crystal  symmetry  system  functional  shear modulus [GPa]  Young's modulus [GPa]
Al2SnO5  C2/c  -  r2SCAN  133  335
TlCr3O8  C2/m  -  r2SCAN+rVV10  23  57
PtS-type PtO  -  -  r2SCAN  45  127
CeTiGe  P4/nmm  -  PBE  29  75
double perovskite Cs2NaScBr6  Fm-3m  -  r2SCAN  11  28
HgAuI3  P21  treated as non-magnetic  r2SCAN+rVV10  5.5  14.5
V3CrSiB4  Pmmn  -  PBE  212  501
LuMgNi2P2  P63/mmc  -  r2SCAN  65  165
VOF  P21/c  -  PBE  51  138
Al2VO4(PO4)  P3121  -  r2SCAN+U  23.4  51
Sc2ZrS5  C2/m  -  r2SCAN  33  81
VMnSi4  Cmmm  -  r2SCAN  174  405